* intermetallic SrIr3Al2 [P6/mmm], in the SrIr3Ga2 lattice: SCAN+rVV10 (remark: doubtful) DOS within ~0.2 eV of EF 0.509 states/eV per atom
* plutonium(III) oxysulfide [P-3m1], uniaxially strained by +2.4% along [0001]: HSE12s magnetic moment 2.00 Bohr magnetons per atom
* Fe7Ni3 [C2/m]: GGA-PBEsol polycrystalline longitudinal sound velocity 4.963 km s⁻¹, shear sound speed (polycrystalline) 2.749 km s⁻¹, elastic Debye temperature θD 412.3 K [observed: Fe0.7Ni0.3 (alloy, fcc, Fm-3m): longitudinal speed of sound 4.65 km/s (polycrystal, 298 K, austenitic, 30% Ni, ultrasonic), transverse speed of sound 2.69 km/s (polycrystal, 298 K, austenitic, 30% Ni, ultrasonic)]
* B2 CoTi: WC DOS within ~0.2 eV of EF 1.095 states/eV per atom, ⟨vF⟩ 3.072 10⁵ m/s, spin polarisation of the electronic states near the Fermi level 18.64 %, highest spin moment of any atom 0.792 μ_B